Computed values

| Compound | Symmetry | System | Functional | Remark | m_e* [m0] | measured |
|---|---|---|---|---|---|---|
| AgCrP₂S₆ (silver chromium thiophosphate) | P2/c, monoclinic | ε_[001] = -2.4%, uniaxial | r2SCAN+rVV10 | not the ground state | 1.47 | - |
| Bi₂S₂Se | R3m, rhombohedral | - | r2SCAN+D3(BJ) | - | 0.21 | - |
| sodium indium gallium iodide (NaIn₂GaI₄) | P2/m, monoclinic | - | DFT-r2SCAN | - | 0.29 | - |
| cesium tantalum niobium nitride (Cs₄TaNb₃N₈) | P4̄, tetragonal | - | DFT (LDA) | - | 0.40 | - |
| beryllium mercury lead selenide (BeHgPbSe₄) | I4̄, tetragonal | - | DFT-r2SCAN | - | 0.07 | - |
| ZnO (zinc oxide) | P3m1, trigonal | (0001) in-plane biaxial strain of +2.4% | BLYP | - | 0.14 | unstrained ZnO (hexagonal (C6v), P63mc): electron mass = 0.28 m_e (single crystal) |
| CaBeAsH | P3m1 | on the lattice of CaBePH | DFT-r2SCAN | - | 0.54 | - |
| C₆H₁₁F₆N₂P | P2₁/c, monoclinic | under 2 GPa | r2SCAN+D3(BJ) | doubtful: two programs disagree under rVV10 | 3.43 | - |
| C₈H₆S₂ | P2₁/c, monoclinic | +1.5% axial strain along [001] at fixed cross-section | r2SCAN+D3(BJ) | doubtful | 2.96 | - |
| Ag₆NbPS₈ | P4̄m2, tetragonal | - | DFT-PBEsol | doubtful | 1.30 | - |
| KLiO₄S | I4̄, tetragonal | - | DFT-r2SCAN | - | 0.61 | - |
| Ne (neon) | Im3̄m, cubic | (001)-plane biaxial strain: +3%, cell clamped out of plane | r2SCAN+D3(BJ) | - | 0.77 | unstrained Ne (solid, Fm-3m): electron mass = 0.5 m_e (from Wannier series of CH3I impurity, impurity exciton spectra) |
| C₂₀H₈F₂Mn₂O₈S₂ | P1̄, triclinic | - | LDA+U | doubtful | 7.11 | - |
| C₈H₆O₄S₂W | P1̄, triclinic | under 3 GPa | rVV10 | doubtful: the cell isn't fully relaxed | 3.41 | - |
| chalcopyrite silver gallium sulfide | - | - | DFT-r2SCAN | - | 0.18 | - |
| ScHfNO2 | I212121 | - | DFT-r2SCAN | - | 0.66 | - |